Computed values

| Formula | Symmetry | Case | Method | Remark | Result |
|---|---|---|---|---|---|
| C | Fd-3m | Si on C's site next to interstitial H, net spin 1 μB at charge 0 and 0 μB at charge -1, in a metastable form at charge 0 | DFT (r2SCAN) | the pair isn't bound at some charges; such values missed their lab check | 0 K emission peak width (FWHM) for capture of a CBM electron by the 0 charge state 0.37 eV; emission bandwidth at 0 K for hole capture by a center of charge -1 0.40 eV |
| 3C-SiC | - | W_Si, total magnetic moment 1 μB for q = +1 and 2 μB for q = 0 | hybrid DFT (HSE06) | such values missed their lab check | emission bandwidth at 0 K for hole capture by a center of charge 0 0.39 eV |
| α-Al2O3 | R-3c | Ta_Al, total magnetic moment 1 μB for q = +1 and 2 μB for q = 0 | DFT (r2SCAN) | such values missed their lab check | 0 K emission peak width (FWHM) for capture of a CBM electron by the +1 charge state 0.72 eV; emission bandwidth at 0 K for hole capture by a center of charge 0 0.69 eV |
| wurtzite GaN | P63mc | Fe on Ga's site next to a vacancy of N, net spin 5 μB at charge +3 and 4 μB at charge +2, in a metastable form at charge +3 | HISS | such values missed their lab check | 0 K emission peak width (FWHM) for capture of a CBM electron by the +3 charge state 0.40 eV |
| hafnium zirconium oxide HfZrO4 | Pc | C_O–H_i, at an O site coordinated by 2 Hf and 1 Zr (mean distance 2.11 Å), magnetic moment 1 μB in charge state 0 and 0 μB in charge state -1, metastable configuration in charge state -1 | DD-r2SCAN | one charge is never the lowest (negative U); such values missed their lab check | 0 K emission peak width (FWHM) for capture of a CBM electron by the 0 charge state 0.52 eV |
| zinc-blende SiGe | F-43m | V_Si–H_i, alloy with ordered site occupancy, spin-only moment 1 μ_B at charge state 0, 2 μ_B at charge state -1 | DD-r2SCAN | the spin is unsure; such values missed their lab check | 0 K emission peak width (FWHM) for capture of a CBM electron by the 0 charge state 0.08 eV; emission bandwidth at 0 K for hole capture by a center of charge -1 0.06 eV |
| baddeleyite-type HfO2 | - | C_O–La_Hf, O sublattice position coordinated by 3 Hf atoms, mean separation 2.08 Å, total spin magnetization 1 μB (charge state +2), 2 μB (charge state +1), metastable state of the +2 defect | DD-r2SCAN | it has rearranged away from the named sites; one charge is never the lowest (negative U); the host also self-traps holes; such values missed their lab check | emission bandwidth at 0 K for hole capture by a center of charge +1 0.54 eV |
| bixbyite Y2O3 | - | Si_Y, at the Y site with 6 O neighbors (average distance 2.28 Å), spin moment 0 μB in the +1 charge state and 1 μB in the 0 charge state | HISS | one charge is never the lowest (negative U); the host also self-traps holes; such values missed their lab check | emission bandwidth at 0 K for hole capture by a center of charge 0 0.55 eV |
| gallium arsenide GaAs | - | C_i, net spin moment: 1 μB for charge +1, 2 μB for charge 0, metastable defect configuration for charge +1 | DD-r2SCAN | the spin is unsure; such values missed their lab check | 0 K emission peak width (FWHM) for capture of a CBM electron by the +1 charge state 0.14 eV |
| rutile GeO2 | P42/mnm | W_Ge, total magnetic moment 0 μB for q = +2 and 1 μB for q = +1 | DD-r2SCAN | such values missed their lab check | 0 K emission peak width (FWHM) for capture of a CBM electron by the +2 charge state 0.60 eV; emission bandwidth at 0 K for hole capture by a center of charge +1 0.59 eV |
| Si | - | Ge_Si–Te_Si, total magnetic moment 0 μB for q = +2 and 1 μB for q = +1 | hybrid DFT (HSE06) | such values missed their lab check | 0 K emission peak width (FWHM) for capture of a CBM electron by the +2 charge state 0.07 eV; emission bandwidth at 0 K for hole capture by a center of charge +1 0.07 eV |
| monoclinic ZrO2 | - | Se_O, O sublattice position coordinated by 3 Zr atoms, mean separation 2.09 Å, total spin magnetization 0 μB (charge state +2), 1 μB (charge state +1), metastable state of the +2 defect | DD-r2SCAN | it has rearranged away from the named sites; one charge is never the lowest (negative U); such values missed their lab check | 0 K emission peak width (FWHM) for capture of a CBM electron by the +2 charge state 0.55 eV |